Computed values

cubic cadmium(II) sulfide (space group F-43m), nickel interstitial defect / r2SCAN with HSE06 band edges (remark: a lower state may be missing; less sure for a partly filled d or f shell) / (2+/1+) double donor level above the valence band: 0.75 eV / (2+/1+) double donor level below the conduction band: 1.36 eV / (1+/0) donor level above the valence band: 1.85 eV / donor ionization energy (1+/0): 0.26 eV
4H-silicon carbide, phosphorus on the silicon site paired with a vacancy on the carbon sublattice, cubic-like C and Si lattice sites, q = +1: m_tot = 0 μ_B, q = 0: m_tot = 1 μ_B, metastable geometry used for q = +1 / HISS (remark: this method missed its lab check) / (1+/0) donor level above the valence band: 2.39 eV / donor ionization energy (1+/0): 1.29 eV
ordered Mg0.75Cd0.25Te (space group P-43m), tantalum on the magnesium site, atomically ordered alloy / DD-RSH-CAM (remark: spin-orbit coupling matters here, and is left out; less sure for a partly filled d or f shell) / (3+/2+) triple donor level above the valence band: 0.33 eV / (3+/2+) triple donor level below the conduction band: 3.02 eV / (2+/1+) double donor level above the valence band: 0.81 eV / (2+/1+) double donor level below the conduction band: 2.55 eV / (1+/0) donor level above the valence band: 2.44 eV / donor ionization energy (1+/0): 0.91 eV
α-quartz silicon dioxide, carbon on the silicon site paired with carbon on the silicon site, ground-state configuration in each charge state / DD-r2SCAN (remark: depends on the cell's size; the pair may not be bound; not checked against measurements) / (1+/0) donor level above the valence band: 4.39 eV / pressure coefficient of the (+1/0) charge transition level with respect to the valence band edge: -245 meV/GPa / d(EC − ET)/dp, +1/0 level: 374 meV/GPa
rutile SnO2 (space group P42/mnm), In on Sn's site next to Nb on Sn's site, in its lowest form at each charge / HSE06 (remark: not checked against measurements) / (1+/0) donor level above the valence band: 0.24 eV / pressure coefficient of the (+1/0) charge transition level with respect to the valence band edge: -7 meV/GPa / d(EC − ET)/dp, +1/0 level: 62 meV/GPa
tetragonal strontium titanium oxide (space group I4/mcm), zinc on the titanium site, total magnetization (μB): 0 for q = 0, 1 for q = -1 / HISS (remark: one charge is never the lowest (negative U); depends on the cell's size; may include a distortion of the host itself; this method missed its lab check) / acceptor ionization energy (0/1-): 1.71 eV / (0/1-) acceptor level below the conduction band: 2.34 eV
rhombohedral LaAlO3 (space group R-3c), Mg on Al's site next to a vacancy of Al, in its lowest form at each charge / r2SCAN (remark: the pair may not be bound; not checked against measurements) / (2-/4-) transition level above the valence band: 0.66 eV
ordered In0.25Al0.75P (space group P-43m), silicon interstitial defect, atomically ordered alloy / DD-RSH-CAM (remark: a lower state may be missing; the guest may have taken a host atom's site; a charge may not be stable; this method missed its lab check) / acceptor ionization energy (0/1-): 2.41 eV / (0/1-) acceptor level below the conduction band: 0.14 eV
interstitial Sb in amorphous BN with sp²-hybridized bonding, ground-state site in each structural model, averaged over models / HSE06 on r2SCAN geometries (remark: not checked against measurements; the glass is a bond-switching model; the guest binds to a flaw of the glass in some cells; an electronic state is unsure) / acceptor ionization energy (0/1-): 2.21 eV
α-aluminium oxide, tungsten on the aluminum site, total magnetization (μB): 0 for q = +3, 1 for q = +2 / HSE06 (remark: a lower state was found) / (3+/2+) triple donor level above the valence band: 2.31 eV / (3+/2+) triple donor level below the conduction band: 5.80 eV
diamond cubic silicon (space group Fd-3m), substitutional tin dopant paired with a fluorine interstitial defect, N↑ − N↓ equivalent to 0 μB at q = +1 and 1 μB at q = 0, higher-lying local minimum at q = +1 / DD-r2SCAN (remark: it has rearranged away from the named sites; one charge is never the lowest (negative U); the pair isn't bound at some charges) / (1+/0) donor level above the valence band: 0.96 eV / donor ionization energy (1+/0): 0.19 eV
diamond (carbon), substitutional iridium dopant, total magnetization (μB): 1 for q = 0, 0 for q = -1 / HSE06 / acceptor ionization energy (0/1-): 4.30 eV / (0/1-) acceptor level below the conduction band: 0.99 eV